First-principles data

PtLa2Ge in Amm2
functional: optB88-vdW
density of states within about 0.2 eV of the Fermi level: 0.492 states/eV per atom
mean Fermi velocity: 3.428 10⁵ m/s

IrRuSrO6 in P312
functional: PBEsol
volume: 13.6 Å³ per atom

GaAu2Sb in R3m
functional: r2SCAN
density of states within about 0.2 eV of the Fermi level: 0.341 states/eV per atom
mean Fermi velocity: 10.49 10⁵ m/s
Drude plasma energy (mean over directions): 7.142 eV
Drude plasma energy (in the basal plane): 7.325 eV
Drude plasma energy (along c): 6.761 eV
resistivity times mean free path, ρλ (mean over directions): 10.91 10⁻¹⁶ Ω m²

Au, +3% uniaxial strain along [001]
functional: WC
resistivity times mean free path, ρλ (in the basal plane): 8.486 10⁻¹⁶ Ω m²
resistivity times mean free path, ρλ (along c): 8.319 10⁻¹⁶ Ω m²
uniaxial stress, positive in tension: 1.548 GPa

Al5As4Sb in Imm2
functional: r2SCAN
hole mass (harmonic mean over directions): 0.343 m_e

PbZr3Ca4O12 in Im-3m
functional: r2SCANh
calculated band gap: 4.36 eV

Al3Ga2Sb5 in R3m, at 4 GPa
functional: PBEsol
lowest optical phonon at the zone centre (negative if imaginary): 32.17 cm⁻¹

D019 Co3W in P63/mmc, +3% biaxial strain in the (10-10) plane, other dimensions held
functional: CHGNet 0.3.0 (machine-learned potential)
lowest optical phonon at the zone centre (negative if imaginary): 59.87 cm⁻¹

GeTiO4 in Cmmm
functional: r2SCAN
volume: 9.9 Å³ per atom

ScCo2BSi in I4mm
functional: PBEsol
formation energy: -0.76 eV per atom

AgNb2Cl12 in P-1
functional: LDA
remark: doubtful: the average over energy may be far from the value at the Fermi level itself, and can even change the other way
density of states within about 0.4 eV of the Fermi level: 0.299 states/eV per atom

ZnSiAs2 in R3m, +1% biaxial strain in the (11-20) plane
functional: PBEsol
density of states within about 0.2 eV of the Fermi level: 0.152 states/eV per atom
mean Fermi velocity: 4.355 10⁵ m/s
energy relative to the unstrained cell: 1.590 meV/atom
mean in-plane stress, positive in tension: 1.127 GPa